DFT results

With r2SCAN, we obtain for Rh6SmAs4 in P-6m2, No. 187 a volume per atom of 16 Å³ per atom.